Calculated properties

| compound | space group | case | method | remark | result |
|---|---|---|---|---|---|
| wurtzite gallium(III) nitride | #186 | cadmium-silicon pair (Cd<sub>Ga</sub>–Si<sub>Ga</sub>), lowest-energy configuration for each charge state | r²SCAN | not checked against measurements | V<sub>rel</sub> (q = 0) 2.9 Å³; formation energy sensitivity to equibiaxial tensile strain in the (001) plane for the defect with charge 0, ∂E<sub>form</sub>/∂ε -66 meV/%; strain sensitivity of the defect formation energy under [100] uniaxial tensile stress, signed minimum over orientations (q = 0) -37 meV/%; dE_f/dε for uniaxial stress ∥ [100] (ε > 0 in tension, q = 0, max. over orientations) -13 meV/% |
| diamond-cubic germanium | #227 | carbon-sulfur pair (C<sub>Ge</sub>–S<sub>Ge</sub>), lowest-energy configuration for each charge state | r²SCAN | - | trace of the relaxation volume tensor for q = +1, E<sub>F</sub> at the VBM -16.0 Å³; relaxation volume in charge state +1 with the Fermi level at the conduction band minimum -8.6 Å³; dE_f/dε_∥ ((001) biaxial strain, tension positive, charge state +1, E<sub>F</sub> = E<sub>VBM</sub>) 93 meV/%; lowest slope of formation energy vs. tensile strain among defect orientations, uniaxial stress along [110], charge +1, Fermi level at the valence band maximum -16 meV/%; max. dE_f/dε over orientations (uniaxial stress ∥ [110], tensile ε > 0, q = +1, E<sub>F</sub> = E<sub>VBM</sub>) 107 meV/% |
| alpha-quartz silicon dioxide | - | arsenic-magnesium pair (As<sub>Si</sub>–Mg<sub>Si</sub>), lowest-energy configuration for each charge state | HSEsol | not checked against measurements | V<sub>rel</sub> (q = 0) 21.3 Å³ |
| silicon carbide (SiC) | #216 | Se_Si at the ISF on the (111) plane, q = 0 | r²SCAN (VASP) | the charge may not stay on the guest | relaxation volume Ω<sub>rel</sub> in the bulk-like region distant from the fault 2.2 Å³ |